First-principles data

crystal  symmetry  theory  atomic volume [A^3/atom]
monoclinic MgSc<sub>2</sub>HfN<sub>4</sub>  P2/m, #10  r2SCAN meta-GGA  11.2
monoclinic Zn<sub>3</sub>Co<sub>2</sub>Al<sub>4</sub>O<sub>12</sub>  C2/m, #12  r2SCAN+U  9.4
Y2AgIn2  C2/m  r2SCAN meta-GGA  25.6
rhombohedral Ba<sub>5</sub>La<sub>3</sub>S<sub>8</sub>  R-3m, #166  r2SCAN+rVV10  29.2